Simulation summary

Crystal, Symmetry, Case, Functional, Remark, Result
NiAs-type AlAs, P63/mmc, -, r2SCAN, -, D(E) averaged from about 0.4 eV below to about 0.4 eV above EF 0.185 states/eV per atom
NbTi3O8, "Pmm2, orthorhombic", "v_Ti^{0} (site 3 of 3), supercell of 24 atoms", rev-vdW-DF2, -, D(E) averaged from about 0.4 eV below to about 0.4 eV above EF 0.359 states/eV per atom
(010)-oriented Ba2SrAg surface, "Pnma, orthorhombic", 11.1 Å thick film, LDA, -, work function 2.48 eV
Zr2AuB2, Cmmm, "(110) surface, 6.1 Å film", PBEsol, -, surface formation energy 2.78 J/m²
ZrVO4, "P2/c, monoclinic", "Va_Zr^{0}, supercell of 24 atoms", r2SCAN+rVV10, -, net magnetic moment of the simulation cell (spin only) 0.000 μ_B; largest local spin magnetic moment μ_spin 0.000 μ_B
La4GeAs2, "I-42d, tetragonal", "Sb_As, on 1 of 8 sublattice sites", r2SCAN, -, energy of substitution 0.62 eV
CaSc4Ni5, "P4/mmm, tetragonal", -, PBEsol, without LO-TO splitting, highest Γ-point phonon frequency 303 cm⁻¹
MnFe2Ge, "F-43m, cubic", -, PBEsol, -, cell parameter a 5.621 Å; calculated density 8.949 g/cm3; average distance from each atom to its closest neighbor 2.434 Å; shortest interatomic distance d_min 2.434 Å
(110)-oriented Ti4Ta4W3 surface, "C2/m, monoclinic", 4.5 Å thick film, HSE06, doubtful: it includes the strain energy of another functional's geometry, surface formation energy 2.75 J/m²
WSeTe, "C2/m, monoclinic", -, r2SCAN+D3(BJ), -, D(E) averaged from about 0.2 eV below to about 0.2 eV above EF 0.223 states/eV per atom
Ca2Rh4InSb3, "C222, orthorhombic", "Pb_Sb (4-fold site), on 1 of 9 sublattice sites", SevenNet-0 (machine-learned potential), -, energy of substitution 0.76 eV
Mg2NiGa8, "P4/mmm, tetragonal", "v_Mg^{0}, supercell of 33 atoms", HSE06, -, D(E) averaged from about 0.4 eV below to about 0.4 eV above EF 0.304 states/eV per atom
(001)-oriented CrAsTe surface, "P2_13, cubic", 9.4 Å thick film, HSE06, -, electron affinity 4.62 eV
Ba8Pt3Pd2, "C2/m, monoclinic", "v_Pd^{0}, supercell of 26 atoms", r2SCAN+rVV10, -, D(E) averaged from about 0.4 eV below to about 0.4 eV above EF 0.537 states/eV per atom
Sc2RuCo, Fm-3m, "(110) surface, 4.4 Å film", AM05, -, work function 2.86 eV
(100)-oriented PbHg4Se5 surface, "Imm2, orthorhombic", 6.6 Å thick film, LDA, -, IP 5.15 eV
CaYAuGe, F-43m, -, PBEsol, -, D(E) averaged from about 0.4 eV below to about 0.4 eV above EF 0.359 states/eV per atom
ordered P2Se1.5S1.5, "P2_1, monoclinic", -, PET-OMat-S+D3(BJ) (machine-learned potential), doubtful: it relaxed to a cell whose proportions differ from the given one's by over 8%, average volume per atom 22.9 Å³ per atom
LaAg4Zn, "F-43m, cubic", "Sr_La, on 1 of 4 sublattice sites", HSE06, -, D(E) averaged from about 0.4 eV below to about 0.4 eV above EF 0.402 states/eV per atom
ordered Cd0.4Zn0.6S, "C2, monoclinic", "Hg_Zn (site 2 of 2), on 1 of 9 sublattice sites", HSE06, -, calculated widest DOS gap near the Fermi level EF 2.488 eV; calculated E_LUMO − E_HOMO 2.488 eV
Ge2Mg2Se2STe, "Cm, monoclinic", -, r2SCAN, -, E_f -0.70 eV atom⁻¹
Pt2AgCuAl4, "Pmm2, orthorhombic", "Cd_Al (site 4 of 4), on 1 of 16 sublattice sites", PET-OMat-S (machine-learned potential), -, energy of substitution 0.74 eV
(100)-oriented RhPt8Pd2 surface, "C2/m, monoclinic", 6.8 Å thick film, HSE06, -, calculated energy gap 0.00 eV
(10-10)-oriented Ti3Rh4Au surface, "R-3m, rhombohedral", 6.3 Å thick film, HISS, -, work function 4.00 eV
(100)-oriented Pd2PtSn2 surface, "Cmc2_1, orthorhombic", 8.6 Å thick film, PET-OMat-S (machine-learned potential), -, surface formation energy 1.02 J/m²
Hg5ZnSeTe5, "P1, triclinic", "Zn_Hg^{0} (site 3 of 5), 36-atom supercell, referenced to the pure elements", HSE06, doubtful: it includes the strain energy of another functional's geometry, formation enthalpy -0.66 eV
(10-10)-oriented Ca2Ag6Zn surface, "P-3m1, trigonal", 10.1 Å thick film, PBEsol, -, work function 3.39 eV
LaCo2, "P6/mmm, hexagonal", "Lu_La, on 1 of 8 sublattice sites", r2SCAN+SOC, -, D(E) averaged from about 0.4 eV below to about 0.4 eV above EF 0.719 states/eV per atom; net magnetic moment of the simulation cell (spin only) 17.57 μ_B; largest local spin magnetic moment μ_spin 1.403 μ_B; maximum absolute m_orb over all atomic sites 0.054 μ_B
InAl2N2As, "Cm, monoclinic", -, r2SCAN, -, D(E) averaged from about 0.4 eV below to about 0.4 eV above EF 0.047 states/eV per atom
Zr2TiC2, C2/m, "neutral Zr vacancy (5-fold site), 30-atom cell", r2SCAN+SOC, -, D(E) averaged from about 0.4 eV below to about 0.4 eV above EF 0.528 states/eV per atom
(010)-oriented ordered W0.5Mo0.5 surface, "Amm2, orthorhombic", 4.4 Å thick film, HSE06, -, work function 4.55 eV
Nb5WPtAl, "Pmm2, orthorhombic", -, HSE06, doubtful: it includes the strain energy of another functional's geometry, ΔH_mix relative to W6PtAl (Pm-3) and Nb6PtAl (Pm-3) 21.90 meV atom⁻¹